Simulation summary

bixbyite In2O3 (Ia-3), Si on In's site next to interstitial O, charge -1, on the In site with 6 O at 2.13 to 2.23 Å; r2SCAN; q_Bader(In) for one atom 4.7 Å from the defect center 1.94 e; q_Bader(In) for one atom 4.9 Å from the defect center 1.93 e